Simulation summary

ordered HgS₀.₅Se₀.₅ (space group P3m1) (biaxial ε∥ = -1.2%, (0001) plane) was studied in Stillinger-Weber (force field), where its E(ε) − E(0) equals 2.315 meV per atom and its average of the two in-plane principal stresses (tension taken as positive) equals -1.193 GPa. Within r2SCAN, FeNi3B4 (space group Pm) (+5.4% shear strain between [010] and [001]) (remark: doubtful: it includes the strain energy of another functional's geometry) is found to have an E(ε) − E(0) of 11.86 meV per atom. YScSi2O7 (space group C2) (-1% uniaxial strain along [100]) was studied in PET-MAD-S 1.6 (machine-learned potential), where its E(ε) − E(0) equals 0.886 meV per atom and its uniaxial tensile stress (negative in compression) equals -2.323 GPa. Within CHGNet 0.3.0 (machine-learned potential), Ca₂Mn₂N (space group P4/mmm) (biaxial ε∥ = +1%, (001) plane) is found to have an E(ε) − E(0) of 0.985 meV per atom and an average of the two in-plane principal stresses (tension taken as positive) of 0.819 GPa. cubic Sr₂NiMoO₆ (biaxial ε∥ = +1%, (001) plane) was studied in PET-OMat-S (machine-learned potential), where its E(ε) − E(0) equals 1.842 meV per atom and its average of the two in-plane principal stresses (tension taken as positive) equals 2.319 GPa. Within PBEsol, KLaSn2O6 (space group P4/mmm) (+1.6% biaxial strain in the (001) plane) is found to have an E(ε) − E(0) of 6.221 meV per atom and an average of the two in-plane principal stresses (tension taken as positive) of 4.753 GPa. ScAlO₃ perovskite (under uniaxial strain of +3% in the [001] direction) was studied in MACE-MPA-0 (machine-learned potential), where its E(ε) − E(0) equals 7.790 meV per atom and its uniaxial tensile stress (negative in compression) equals 8.813 GPa. Within PBE+D3(BJ), PbSb2O6-type SrSb₂O₆ (space group P-31m) ((0001) biaxial strain, ε∥ = +3%, ε⊥ = 0) is found to have an E(ε) − E(0) of 23.98 meV per atom and an average of the two in-plane principal stresses (tension taken as positive) of 8.022 GPa. Within PET-MAD-S 1.6 (machine-learned potential), ordered Hg₀.₅Zn₀.₅Se (space group P3m1) (biaxial ε∥ = -1%, (0001) plane) is found to have an E(ε) − E(0) of 1.510 meV per atom and an average of the two in-plane principal stresses (tension taken as positive) of -0.936 GPa. BaZn₂As₂ (space group Pnma) (under uniaxial strain of -1.5% in the [100] direction) was studied in LDA, where its E(ε) − E(0) equals 1.230 meV per atom and its uniaxial tensile stress (negative in compression) equals -1.088 GPa. RuNiAl₂ (space group P4/mmm) (biaxial ε∥ = +3%, (001) plane) was studied in PET-OMat-S (machine-learned potential), where its E(ε) − E(0) equals 21.68 meV per atom and its average of the two in-plane principal stresses (tension taken as positive) equals 8.827 GPa. Within r2SCAN+D3(BJ), beta-H₂CdO₂ (biaxial ε∥ = -1%, (0001) plane) is found to have an E(ε) − E(0) of 1.152 meV per atom and an average of the two in-plane principal stresses (tension taken as positive) of -1.576 GPa.